First-principles data

- Al2 As1 Bi4 Ga3 (Imm2), using the Ga3Al2AsSb4 cell parameters: r²SCAN+D4 electronic density of states near the Fermi level (within about 0.2 eV) 0.018 states/eV per atom
- Pt2 Sr1 Zn3 (P6/mmm): r²SCAN+D3(BJ) electronic density of states near the Fermi level (within about 0.2 eV) 0.329 states/eV per atom
- Ag1 Au1 Cu1 Zn1 (F-43m): LDA electronic density of states near the Fermi level (within about 0.2 eV) 0.282 states/eV per atom, average Fermi velocity 12.47 10⁵ m/s
- Ag1 Ca2 Ga1 (P4/mmm): optB88-vdW electronic density of states near the Fermi level (within about 0.2 eV) 0.666 states/eV per atom
- Al2 Hf1 (P6/mmm): BLYP electronic density of states near the Fermi level (within about 0.2 eV) 0.489 states/eV per atom, average Fermi velocity 5.793 10⁵ m/s, Hill-averaged shear modulus G_H 44.32 GPa, aggregate Young's modulus Y (VRH) 115.8 GPa, single-crystal elastic constant C11 150.1 GPa, single-crystal elastic constant C12 82.82 GPa
- Cu1 Rh1 Zr4 (Cmmm), using the Ti4RhCu cell parameters: HSE03+SOC electronic density of states near the Fermi level (within about 0.2 eV) 0.342 states/eV per atom
- orthorhombic OsB2 (Pmmn): WC electronic density of states near the Fermi level (within about 0.2 eV) 0.203 states/eV per atom
- N4 Ru3 W1 (Pmm2): PBEsol electronic density of states near the Fermi level (within about 0.2 eV) 0.616 states/eV per atom
- B1 Ta1 W1 (Cmcm): optB86b-vdW electronic density of states near the Fermi level (within about 0.2 eV) 0.307 states/eV per atom
- C1 Ti4 (I4_1/amd): LAK electronic density of states near the Fermi level (within about 0.2 eV) 1.011 states/eV per atom
- B2 Hf2 In1 (Cmmm): r²SCAN-L electronic density of states near the Fermi level (within about 0.2 eV) 0.319 states/eV per atom
- Al4 Cd1 Pd1 Y2 (Amm2): LAK electronic density of states near the Fermi level (within about 0.2 eV) 0.349 states/eV per atom
- Cu1 V2 (Fmmm), using the V2Pd cell parameters: r²SCAN+SOC electronic density of states near the Fermi level (within about 0.2 eV) 0.974 states/eV per atom, average Fermi velocity 3.000 10⁵ m/s
- Sn9Si (R3m), +3% biaxial strain in the (0001) plane, other dimensions held: HSE06 electronic density of states near the Fermi level (within about 0.2 eV) 0.045 states/eV per atom, strain energy E_s 20.07 meV atom⁻¹, mean in-plane normal stress in the tension-positive convention 2.974 GPa
- Ge2 Mn3 Sn1 (P6/mmm): PBEsol electronic density of states near the Fermi level (within about 0.2 eV) 0.490 states/eV per atom, spin polarization near E_F -14.50 %, Hill-averaged shear modulus G_H 88.51 GPa, aggregate Young's modulus Y (VRH) 220.1 GPa, single-crystal elastic constant C11 281.4 GPa, single-crystal elastic constant C12 93.57 GPa
- Ru7Cu (Fm-3m): HSE12+SOC (remark: doubtful) electronic density of states near the Fermi level (within about 0.2 eV) 0.894 states/eV per atom
- Ag1 Au3 Zn4 (R-3m), at a pressure of 10 GPa: AM05 electronic density of states near the Fermi level (within about 0.2 eV) 0.225 states/eV per atom
- Al2 Co1 Fe1 (Fm-3m), at a pressure of 15 GPa: BEEF-vdW electronic density of states near the Fermi level (within about 0.2 eV) 0.817 states/eV per atom, average Fermi velocity 3.174 10⁵ m/s
- Au2 In1 Sb1 (R-3m): LDA electronic density of states near the Fermi level (within about 0.2 eV) 0.454 states/eV per atom, average Fermi velocity 10.79 10⁵ m/s
- Au1 Pd4 (Immm), (010) plane strained biaxially by +0.5%: r²SCAN electronic density of states near the Fermi level (within about 0.2 eV) 1.722 states/eV per atom, strain energy E_s 0.210 meV atom⁻¹, mean in-plane normal stress in the tension-positive convention 0.346 GPa
- ScHfO2 (P63/mmc), on the lattice of ScHfN2: LDA electronic density of states near the Fermi level (within about 0.2 eV) 0.419 states/eV per atom
- Cu2 Ga2 S5 (P-3m1): optB88-vdW electronic density of states near the Fermi level (within about 0.2 eV) 0.489 states/eV per atom
- Al2 Ca6 N1 (C2/m): HSE06 electronic density of states near the Fermi level (within about 0.2 eV) 0.881 states/eV per atom
- Fe2Si (P-3m1), +1% biaxial strain in the (0001) plane, other dimensions held: LDA electronic density of states near the Fermi level (within about 0.2 eV) 0.688 states/eV per atom, spin polarization near E_F 32.67 %, largest single-site spin moment (m_max) 2.393 Bohr magnetons, strain energy E_s 4.114 meV atom⁻¹, mean in-plane normal stress in the tension-positive convention 6.378 GPa